Computed values

At the PBE+D3(BJ) level, orthorhombic tantalum molybdenum sulfide TaMo3S8 (Pmm2, no. 25) shows a volume per atom of 17.6 A^3/atom.
According to DFT (r2SCAN), rutile O2Ti (+3.6% biaxial strain in the (001) plane, other dimensions held) has a strain-induced change in total energy of 33.92 meV atom⁻¹ and a mean biaxial stress (tension positive) of 13.89 GPa.
According to rev-vdW-DF2, a sheet of Ge4SSeTe2 has a unit-cell parameter a of 4.046 angstrom, a b of 8.564 angstrom, a ⟨dNN⟩ of 2.609 angstrom, a thickness between the outermost atoms of 8.602 angstrom, a minimum first-shell coordination distance d_min of Te of 2.765 angstrom and a distance from Te to its farthest first-shell neighbor of 2.818 angstrom.
According to DFT (r2SCAN), Ge3Si3N8 (Cc) (remark: doubtful) has a mh* (harmonic average over directions) of 1.505 m₀.
According to DFT-LDA, Ba2ZnSeO6 (Fm-3m) has a theoretical Eg of 0.00 eV.
At the DFT (PBEsol) level, tetragonal ordered Mg0.5Cd0.5Te (P-4m2, no. 115) shows a unit-cell parameter a of 4.582 angstrom, a c of 6.437 angstrom, a density of 4.814 g/cm3 and a ⟨dNN⟩ of 2.793 angstrom.
At the SevenNet-0 (machine-learned potential) level, beta-AlCo (+3% uniaxial strain along [111]) shows a strain-induced change in total energy of 7.691 meV atom⁻¹ and a σ_uniaxial (tensile > 0) of 6.490 GPa.
At the DFT (PBEsol) level, tetragonal ordered Sr0.5Ca0.5CuO2 (P4/mmm, no. 123) (+0.5% biaxial strain in the (001) plane) shows a density of states within about 0.2 eV of the Fermi energy of 0.180 states/eV per atom and a strain-induced change in total energy of 0.616 meV atom⁻¹.